Calculated properties

Within r2SCAN meta-GGA, LaCoAl2 (#63) is found to have a mean Bader basin volume (La) of 22.8 Å³, a mean Bader basin volume (Co) of 25.4 Å³ and a mean Bader basin volume (Al) of 13.9 Å³. Within r²SCAN+rVV10, Cs2Sb4S7 (#14) is found to have a mean Bader basin volume (Cs) of 36.7 Å³, a mean Bader basin volume (Sb) of 25.5 Å³ and a mean Bader basin volume (S) of 31.0 Å³. Ti3Ta3B4 (#38) was studied in r2SCAN meta-GGA, where its volume equals 12.1 Å³ per atom. Within r²SCAN+rVV10, KTlAl2I8 (#148) is found to have an electrons per atom (filled shells, K 3p) of 6.0, a band centre from the valence band top (filled shells, K 3p) of -13.36 eV, an electrons per atom (filled shells, Tl 6s) of 2.0, a band centre from the valence band top (filled shells, Tl 6s) of -3.81 eV, an electrons per atom (filled shells, Tl 6p) of 0.9 and an electrons per atom (filled shells, Al 3p) of 1.8. Within r2SCAN meta-GGA, Mg14ZnSb (#187) is found to have an interband ε2 (3 eV) of 4.6 and an interband ε2 (5 eV) of 0.98. Within r²SCAN+rVV10, Cs3HIBr (P21/m) is found to have an electron mass (along b) of 0.50 m_e, an electron mass (at 21° from [101]) of 0.65 m_e and an electron mass (at 4° from [10−1]) of 1.2 m_e. Within r2SCAN meta-GGA, Tl2PbBeCl6 (R3) is found to have a r2SCAN gap without the coupling of 4.19 eV. Within r2SCAN meta-GGA, TaVCrRu (#216) is found to have a mean Bader charge (Ta) of 0.82 e, a mean Bader charge (V) of 0.93 e, a mean Bader charge (Cr) of -0.13 e and a mean Bader charge (Ru) of -1.62 e. Within r²SCAN shifted to the HSE06 gap, SrO2 (C2/c) is found to have a refractive index at long wavelengths of 1.72, an electronic permittivity of 2.95, a refractive index at 589 nm of 1.74, a birefringence at long wavelengths of 0.171, a birefringence at 589 nm of 0.182 and a Abbe number of 50. CaSc2GaO (#123) was studied in r2SCAN meta-GGA, where its plasma frequency equals 2.84 eV, its rms Fermi velocity equals 3.53 ×10⁵ m/s, its resistivity times mean free path equals 21.7 ×10⁻¹⁶ Ω m², its lowest plasma frequency equals 2.29 eV, its highest plasma frequency equals 3.08 eV and its resistivity times mean free path along best axis equals 18.1 ×10⁻¹⁶ Ω m². RuAuZn (#129) was studied in r2SCAN meta-GGA, where its states at the Fermi level per eV per atom of its element (Ru 4d) equals 0.90, its states at the Fermi level per eV per atom of its element (Au 5d) equals 0.063 and its states at the Fermi level per eV per atom of its element (Zn 3d) equals 0.013. Within r²SCAN+rVV10, C5H5CuIN3O2 (#14) is found to have a mean electron mass of 23.00 electron masses.